First-principles data

| compound | case | theory | remark | result |
|---|---|---|---|---|
| interstitial O solute at the asymmetric 53° boundary with planes (12 -10 -2 3) and (-4 -6 10 13) in hcp Ru | site ranked 153 of 161 from the most stable by a learned potential, 0.77 solute atoms per nm² | PBEsol + Landauer transport | the same calculation in r2SCAN missed its lab check on pure metals' clean boundaries | specific resistance added to the clean boundary's 0.054 fΩ m²; specific resistance 0.841 fΩ m²; mean electron reflection probability (incident from the (12 -10 -2 3) grain) 53.5 %; mean electron reflection probability (incident from the (-4 -6 10 13) grain) 60.5 %; Landauer conductance per area 0.6781 ×10¹⁵ S/m² |
| Mo on the Co site at the Σ11 (113)[11̄0] symmetric tilt grain boundary of fluorite-structured CoSi₂ | 2.13 solute atoms per nm² | PBEsol + Landauer transport | the same calculation in r2SCAN missed its lab check on pure metals' clean boundaries; may not be converged | specific resistance added to the clean boundary's -0.1 fΩ m²; specific resistance 1.78 fΩ m²; mean electron reflection probability 59.0 %; Landauer conductance per area 0.3320 ×10¹⁵ S/m² |
| Ag at the Σ27 (115)[1-10] symmetric tilt grain boundary in fcc Cu | substituting for Cu, 3.01 solute atoms per nm² | r²SCAN + Landauer transport | this method missed its lab check on pure metals' clean boundaries; may depend on the cell's size; may not be converged | specific resistance added to the clean boundary's 0.015 fΩ m²; specific resistance 0.137 fΩ m²; mean electron reflection probability 13.4 %; Landauer conductance per area 0.9784 ×10¹⁵ S/m² |
| interstitial C in a bcc Mo Σ27 (1 4̄ 1)/(1̄1 4̄ 5) asymmetric GB with 35.4° misorientation | site ranked 1 of 67 from the most stable by a learned potential, 0.79 solute atoms per nm² | r²SCAN + Landauer transport | this method missed its lab check on pure metals' clean boundaries; the solute changed the boundary's structure | specific resistance added to the clean boundary's 0.023 fΩ m²; specific resistance 0.967 fΩ m²; mean electron reflection probability (incident from the (1 -4 1) grain) 54.5 %; mean electron reflection probability (incident from the (-11 -4 5) grain) 53.8 %; Landauer conductance per area 0.5595 ×10¹⁵ S/m² |
| C interstitial at the (5̄ 3̄ 4)/(3̄ 2 1) asymmetric GB (31°) of θ-CuAl₂ | site ranked 13 of 95 from the most stable by a learned potential, 0.91 solute atoms per nm² | LAK + Landauer transport | the same calculation in r2SCAN missed its lab check on pure metals' clean boundaries | specific resistance added to the clean boundary's 0.067 fΩ m²; specific resistance 1.10 fΩ m²; mean electron reflection probability (incident from the (-5 -3 4) grain) 51.3 %; mean electron reflection probability (incident from the (-3 2 1) grain) 49.8 %; Landauer conductance per area 0.4592 ×10¹⁵ S/m² |
| Ti at the Σ11 (113)[1-10] symmetric tilt grain boundary in fcc Ir | substituting for Ir, 1.17 solute atoms per nm² | LAK + Landauer transport | the same calculation in r2SCAN missed its lab check on pure metals' clean boundaries; the solute hardly binds there; the solute's site lies off the boundary plane; may not be converged | specific resistance added to the clean boundary's 0.089 fΩ m²; specific resistance 0.387 fΩ m²; mean electron reflection probability 43.7 %; Landauer conductance per area 1.129 ×10¹⁵ S/m² |
| F interstitial at the Σ3 (111)[11̄0] symmetric tilt grain boundary of CsCl-type NiAl | 7.04 solute atoms per nm² | LAK + Landauer transport | the same calculation in r2SCAN missed its lab check on pure metals' clean boundaries; the solute changed the boundary's structure; may not be converged | specific resistance added to the clean boundary's 1.06 fΩ m²; specific resistance 1.78 fΩ m²; mean electron reflection probability 65.7 %; Landauer conductance per area 0.3698 ×10¹⁵ S/m² |
| fcc Rh Σ5 (210)[001] symmetric tilt grain boundary with W segregant | substituting for Rh, 1.24 solute atoms per nm² | LAK + Landauer transport | the same calculation in r2SCAN missed its lab check on pure metals' clean boundaries; may not be converged | specific resistance added to the clean boundary's 0.054 fΩ m²; specific resistance 0.355 fΩ m²; mean electron reflection probability 45.8 %; Landauer conductance per area 1.287 ×10¹⁵ S/m² |
| S_Mo at the (112)[11̄0] STGB in C11b MoSi₂ | 4.89 solute atoms per nm² | LAK + Landauer transport | the same calculation in r2SCAN missed its lab check on pure metals' clean boundaries; the functionals differ widely on the added resistance; may not be converged; sensitive to the cell, as the crystal has few channels | specific resistance added to the clean boundary's 28.4 fΩ m²; specific resistance 44.8 fΩ m²; mean electron reflection probability 83.9 %; Landauer conductance per area 0.01873 ×10¹⁵ S/m² |
| RuAl (CsCl-type) Σ9[11̄0](221) STGB with Cu on Ru sites | 3.75 solute atoms per nm² | r²SCAN + Landauer transport | this method missed its lab check on pure metals' clean boundaries; may not be converged | specific resistance added to the clean boundary's 0.56 fΩ m²; specific resistance 1.41 fΩ m²; mean electron reflection probability 66.0 %; Landauer conductance per area 0.4684 ×10¹⁵ S/m² |